Relaxed structures from a DFT study of the reaction Ge-H* + ZrCp(NMe2)3 → Ge-Zr(C5H5)(NMe2)2* + HNMe2 (ligand exchange on a hydrogen-ended surface) on Ge(100)-(2×1), with one H on each dimer atom

They can include metastable forms and reference structures, such as a clean host or a free molecule. Learned potentials proposed many of the starting structures, and made any amorphous part.

A slab (C9Ge56H40N2Zr), relaxed in r2SCAN+rVV10 with the first 32 atoms held:
108
Lattice="11.3135 0 0 0 11.3135 0 0 0 30" pbc="T T F"
H 3.677 0.848 6.007
H 9.331 0.846 6
H 4.808 1.98 6.007
H 10.467 1.982 6
H 0.846 3.674 6
H 6.505 3.677 6.007
H 1.982 4.811 6
H 7.637 4.808 6.007
H 3.674 6.503 6
H 9.334 6.505 6.007
H 4.811 7.639 6
H 10.465 7.637 6.007
H 0.848 9.334 6.007
H 6.503 9.331 6
H 1.98 10.465 6.007
H 7.639 10.467 6
Ge 2.828 0 6.937
Ge 8.485 0 6.937
Ge 0 2.828 6.937
Ge 5.657 2.828 6.937
Ge 2.828 5.657 6.937
Ge 8.485 5.657 6.937
Ge 0 8.485 6.937
Ge 5.657 8.485 6.937
Ge 1.414 1.414 8.352
Ge 7.071 1.414 8.352
Ge 4.243 4.243 8.352
Ge 9.899 4.243 8.352
Ge 1.414 7.071 8.352
Ge 7.071 7.071 8.352
Ge 4.243 9.899 8.352
Ge 9.899 9.899 8.352
Ge 11.289 0.02 9.756
Ge 8.505 2.809 9.764
Ge 2.808 2.85 9.755
Ge 0.018 5.636 9.755
Ge 5.634 5.679 9.757
Ge 2.855 8.463 9.761
Ge 8.463 8.51 9.758
Ge 5.683 11.287 9.757
Ge 4.244 1.411 11.077
Ge 7.071 4.255 11.09
Ge 9.898 7.073 11.081
Ge 1.409 9.895 11.082
Ge 1.412 4.242 11.244
Ge 9.891 1.4 11.255
Ge 4.258 7.076 11.26
Ge 7.074 9.901 11.26
Ge 2.823 0.002 12.434
Ge 5.66 2.823 12.438
Ge 0 8.477 12.447
Ge 8.471 5.687 12.455
Ge 11.305 2.824 12.693
Ge 2.828 5.659 12.695
Ge 5.684 8.48 12.734
Ge 8.497 11.291 12.737
Ge 1.482 1.331 13.988
Ge 6.987 1.495 14.009
Ge 4.322 4.167 13.974
Ge 9.814 4.331 13.964
Ge 1.33 7.136 13.995
Ge 9.957 9.742 14.031
Ge 4.159 9.981 13.983
Ge 7.217 7.042 14.073
Ge 5.086 0.549 15.239
Ge 3.336 2.32 15.235
Ge 7.947 3.393 15.231
Ge 6.178 5.145 15.226
Ge 10.761 6.182 15.234
Ge 2.301 9.01 15.238
Ge 0.525 10.764 15.23
Ge 9.016 7.982 15.519
H 8.986 0.563 16.323
H 11.23 5.655 16.609
H 7.825 10.585 16.646
H 5.403 0.175 16.697
H 2.968 2.692 16.685
H 8.336 3.077 16.691
H 5.772 5.425 16.685
H 2.684 8.65 16.692
H 0.189 11.118 16.693
C 8.364 0.12 17.116
H 7.594 0.847 17.403
H 0.427 7.615 17.747
H 5.435 7.334 18.132
H 10.525 1.274 18.222
Zr 8.847 9.005 18.181
N 9.154 10.991 18.245
H 7.055 6.709 18.415
H 4.989 9.741 18.492
H 9.778 6.016 18.631
C 11.086 7.82 18.579
N 6.867 8.796 18.635
C 6.33 7.456 18.756
C 9.836 0.758 18.906
H 6.325 10.792 18.994
C 10.048 6.974 19.052
C 5.912 9.787 19.085
H 9.12 1.507 19.271
H 0.465 9.811 19.262
C 11.114 8.97 19.39
H 10.407 0.386 19.756
H 6.051 7.218 19.794
H 5.635 9.624 20.137
C 9.44 7.605 20.16
C 10.085 8.852 20.356
H 8.615 7.22 20.74
H 9.837 9.578 21.117
